Computed values

hydroxylated h-La2O3(0001) with 10.0 OH nm⁻², O atom (in CH4AlO; bonded to H and Al, and to La of the surface; accepting 2 H bonds from O) of the adsorbed product of the step O-AlMe2* + H2O → O-AlMe(OH)* + CH4 (earlier: AlMe3 monomer binds at O-H and loses Me as CH4), coverage 0.83 per nm²; r2SCAN on r2SCAN+rVV10 geometries (remark: one of several forms of this termination; the surface is metastable, as it has a lower form; the product may have lower forms); Bader charge of O (ground state): -1.43 e